Within LC-ωPBE-D3(BJ)/SMD//B3LYP-D4, the cleavage of the V–O bond by aqueous OH⁻ in the VO(OH)2-OVO(OH)2 cluster model of V2O5 (3 extra explicit H2O, [etchant] = 1 M, hydrolysis pathway) (remark: this method missed its lab check; the change with temperature is unreliable; the metal has fewer neighbors than in many solids, so may react far more easily than its film; the metal may hold too few waters; ωB97M-V's barriers on metals are below measured ones; forms with a further bridge, which can be much lower, were left out) is found to have a log10 of the pseudo-first-order Eyring rate constant per bond in s⁻¹ at 80 °C and 1 mol/L etchant of 7.1. Within r²SCAN+rVV10, wurtzite GaN with Ca on 6.25% of the cation sites and compensating vacancies on 2.08% of the N sites (stress-free, one quasi-random Ga45Ca3N47 cell) (remark: not checked against measurements) is found to have an a of 3.215 Å and a c-axis length of 5.208 Å. Within LDA on r²SCAN+rVV10 geometries, the short-circuited V/PbTiO3/V heterostructure (tetragonal P4mm film, all layers (001)-oriented) (16 cation planes thick, ending in TiO2 below and PbO above, bcc V strained to fit the film, abrupt single-domain model) (remark: not checked against measurements; the electrode is strained by up to 7.9%) is found to have a Eup − E_down per unit area of 0.49 J m-2. Si2 on Al/Rh-terminated RhAl(110) was studied in r²SCAN+rVV10//rev-vdW-DF2 (remark: the same calculation in rev-vdW-DF2 missed its lab check; an adsorbate's atoms are at most weakly bonded to each other), where its reaction energy of formation from gaseous SiH4 and gaseous H2 equals -0.72 eV. The etch step H(g) → H (on the site's own Si), with the surface's Ge-Si parted (the first reaction of H• near the Si-Si back bond of (*Ge)(*Si)(*SiH)SiH; Ge in place of one of the site's Si neighbours) on Si(100)-(2×1), with one H on each dimer atom (1.18 nm² cell) was studied in r²SCAN+rVV10 (remark: this method missed its lab check on barriers; another bond may react more easily; no saddle was found; semilocal DFT tends to lower or remove radicals' barriers), where its reaction barrier with respect to the path's starting point equals 0.00 eV. Within ωB97M-V/SMD//B3LYP-D4, the aqueous cleavage of the Si-O bond of Si(OH)3-OB(OH)3⁻ (a cluster model of borosilicate glass) by water (neat H₂O, associative path, 3 added explicit H₂O) (remark: this method missed its lab check) is found to have an E_elec(RC) rel. to isolated reactants of -56.6 kJ mol⁻¹, an electronic energy of the first saddle point (Si–O bond making with H transfer) relative to the separated-reactant asymptote of 6.4 kJ mol⁻¹, an electronic energy of INT1 (adduct) relative to the isolated reactants of 3.2 kJ mol⁻¹, a ΔE(TS2, 2 H transfers) relative to separated reactants of 40.7 kJ mol⁻¹, a relative electronic energy of the second intermediate (adduct, separated reactants set to zero) of -21.1 kJ mol⁻¹ and an E_elec(TS3, Si–O cleavage) − ΣE_elec(isolated reactants) of -14.7 kJ mol⁻¹. Within r²SCAN-D4//ωB97X-D3(BJ), gaseous Sb(SiMe3) (name: (trimethylsilyl)antimony) (remark: the singlet is spin-contaminated, so the true gap is probably about twice this) is found to have an electronic energy difference (singlet minus triplet) of 0.27 eV. self-trapped holes (a peroxide at charge +2) in amorphous In-Ga-Zn oxide (In:Ga:Zn = 3:1:2) (on atoms within a few Å of an O site at the top of the valence band, originally bonded to Zn at 1.93 Å, Zn at 1.95 Å, Zn at 2.12 Å, In at 2.22 Å) was studied in HISS (remark: a learned potential made the glass; not checked against measurements, and a related check on crystals missed; one site in one model), where its (+2/0) CTL below the CBM equals 1.81 eV and its (+2/0) CTL above the VBM equals 1.28 eV. Within a collision-limit estimate on PBE0-D3(BJ), the gas-phase reaction Ti(C5Me5)F3 → Ti(C5Me5)F2 + F (remark: not checked against measurements) is found to have a log10 of an upper bound on the high-pressure rate constant in s⁻¹ at 200 °C of -40.2, a log10 of an upper bound on the high-pressure rate constant in s⁻¹ at 300 °C of -30.1 and a log10 of an upper bound on the high-pressure rate constant in s⁻¹ at 400 °C of -23.1. Within HSE06 on r²SCAN+rVV10 geometries, Sc-substituted wurtzite GaN (25% of all cation sites) with substitution limited to every second c-plane cation layer (Ga36Sc12N48 cell at its equilibrium lattice parameters) (remark: this method missed its lab check) is found to have a calculated bandgap energy (counting any defect levels) of 3.52 eV. gaseous SeMe(NH2) was studied in PBE0-D3(BJ), where its d(Se-C), centre to ligand equals 1.936 Å, its d(Se-N), centre to ligand equals 1.855 Å, its intrinsic atomic orbital (IAO) charge of the central Se atom equals 0.28 e and its QTAIM charge on the central Se equals 0.42 e. the gas-phase reaction InF2 → InF + F was studied in r²SCAN-D4//PBE0-D3(BJ) (remark: not checked against measurements), where its bond dissociation enthalpy (BDE) at 298 K equals 271.5 kJ mol⁻¹.